Calculated properties

BeZnS2 (P3m1, trigonal), +3% biaxial strain in the (0001) plane, other dimensions held by PBE => E_strained − E_unstrained 15.95 meV per atom, average of the two in-plane principal stresses (tension taken as positive) 4.905 GPa
CsBr2F (P4/mmm), +1% biaxial strain in the (001) plane by PET-OMAD-S (machine-learned potential) => E_strained − E_unstrained 0.613 meV per atom, average of the two in-plane principal stresses (tension taken as positive) 0.295 GPa
LiAlSi (F-43m, cubic), -2% biaxial strain in the (110) plane by MACE-MPA-0 (machine-learned potential) => E_strained − E_unstrained 6.065 meV per atom, average of the two in-plane principal stresses (tension taken as positive) -2.924 GPa
Ga2AlN3 (P3m1, trigonal), +3% biaxial strain in the (0001) plane, other dimensions held by MACE-MPA-0+D3(BJ) (machine-learned potential) => E_strained − E_unstrained 25.89 meV per atom, average of the two in-plane principal stresses (tension taken as positive) 11.87 GPa
InAl2P2As (I-4m2), +3% biaxial strain in the (001) plane, other dimensions held by GFN1-xTB (tight binding) => E_strained − E_unstrained 18.31 meV per atom, average of the two in-plane principal stresses (tension taken as positive) 3.991 GPa
anatase titanium(IV) oxide, +4.5% biaxial strain in the (110) plane, other dimensions held by PBEsol => E_strained − E_unstrained 51.69 meV per atom, average of the two in-plane principal stresses (tension taken as positive) 15.34 GPa
AlBNAs (R3m, rhombohedral), +1.6% biaxial strain in the (10-10) plane by LAK => E_strained − E_unstrained 6.900 meV per atom, average of the two in-plane principal stresses (tension taken as positive) 5.763 GPa
rock salt calcium monosulfide, +0.8% biaxial strain in the (111) plane by PBEsol => E_strained − E_unstrained 0.872 meV per atom, average of the two in-plane principal stresses (tension taken as positive) 0.914 GPa
NaTl-type LiGa, -3% biaxial strain in the (001) plane by r2SCAN => E_strained − E_unstrained 8.658 meV per atom, average of the two in-plane principal stresses (tension taken as positive) -3.324 GPa
zinc-blende InP (F-43m), -1.2% uniaxial strain along [110] by GFN1-xTB (tight binding) => E_strained − E_unstrained 0.860 meV per atom, axial stress under uniaxial loading (tensile positive) -0.874 GPa
BN (boron nitride) (P-6m2, hexagonal), -3% biaxial strain in the (0001) plane by rev-vdW-DF2 => E_strained − E_unstrained 58.24 meV per atom, average of the two in-plane principal stresses (tension taken as positive) -37.52 GPa
NaCl-type scandium monosulphide, +2.25% uniaxial strain along [110], other dimensions held by PET-MAD-S 1.6 (machine-learned potential) => E_strained − E_unstrained 4.704 meV per atom, axial stress under uniaxial loading (tensile positive) 3.687 GPa
Mg2SiO4 (Fd-3m), +2.4% uniaxial strain along [001], other dimensions held by rigid-ion Morse (force field) => E_strained − E_unstrained 4.774 meV per atom, axial stress under uniaxial loading (tensile positive) 6.300 GPa
BeZnSe2 (R3m, rhombohedral), +1.5% biaxial strain in the (0001) plane, other dimensions held by WC => E_strained − E_unstrained 4.013 meV per atom, average of the two in-plane principal stresses (tension taken as positive) 2.384 GPa
B6P (R-3m), -1.2% biaxial strain in the (0001) plane by PET-OMat-S (machine-learned potential) => E_strained − E_unstrained 4.242 meV per atom, average of the two in-plane principal stresses (tension taken as positive) -6.591 GPa
TiSb2 (I4/mcm), +1.5% biaxial strain in the (001) plane, other dimensions held by vdW-DF2 => E_strained − E_unstrained 5.974 meV per atom, average of the two in-plane principal stresses (tension taken as positive) 2.113 GPa
NaCl-type strontium monoselenide, -1.2% biaxial strain in the (001) plane by PBEsol => E_strained − E_unstrained 3.889 meV per atom, average of the two in-plane principal stresses (tension taken as positive) -1.541 GPa
HfSiC2 (P3m1), +3% uniaxial strain along [1-100] by rSCAN => E_strained − E_unstrained 7.790 meV per atom, axial stress under uniaxial loading (tensile positive) 6.339 GPa
fluorite CdF2 (Fm-3m), +0.8% biaxial strain in the (001) plane by AM05 => E_strained − E_unstrained 1.226 meV per atom, average of the two in-plane principal stresses (tension taken as positive) 1.772 GPa
rock salt lanthanum monophosphide, +1.5% uniaxial strain along [001] by MACE-MPA-0 (machine-learned potential) => E_strained − E_unstrained 2.602 meV per atom, axial stress under uniaxial loading (tensile positive) 1.957 GPa
ZnO (zinc monoxide), +1.5% biaxial strain in the (0001) plane by PET-OMat-S+D3(BJ) (machine-learned potential) => E_strained − E_unstrained 3.447 meV per atom, average of the two in-plane principal stresses (tension taken as positive) 2.999 GPa
NiB (Cmcm), +3% biaxial strain in the (001) plane by PET-MAD-S 1.6 (machine-learned potential) => E_strained − E_unstrained 18.78 meV per atom, average of the two in-plane principal stresses (tension taken as positive) 12.22 GPa
ScInGaN3 (P3m1, trigonal), +2.25% biaxial strain in the (0001) plane, other dimensions held by PBEsol => E_strained − E_unstrained 16.21 meV per atom
B2NAs (P-4m2, tetragonal), -1.5% uniaxial strain along [110] by PET-OMat-S (machine-learned potential) => E_strained − E_unstrained 1.809 meV per atom, axial stress under uniaxial loading (tensile positive) -4.068 GPa